Computed values

| Compound | System | Functional | Remark | Core-level Se 3d5/2 binding-energy shift (relative to Se bonded to 2 H in gaseous H2Se, after adding the adsorbate-free surface's work function) [eV] | Initial-state part of the Se 3d5/2 shift (relative to Se bonded to 2 H in gaseous H2Se, after adding the adsorbate-free surface's work function) [eV] | Final-state (screening) part of the Se 3d5/2 shift (relative to Se bonded to 2 H in gaseous H2Se, after adding the adsorbate-free surface's work function) [eV] |
|---|---|---|---|---|---|---|
| clean NiSi(010) surface (indexed in Pnma with b as the shortest axis) | Se atom (bonded to Si and 2 Ni of the surface) of reacted H2Se (split into Se (on Ni and Si) and 2 × H (on Si)), coverage 0.89 per nm² | r2SCAN ΔSCF on r2SCAN+rVV10 geometries | not checked against measurements; the thin slab distorts; the surface is metastable, as it has a lower form; other products may be lower | -4.06 | 0.24 | -4.30 |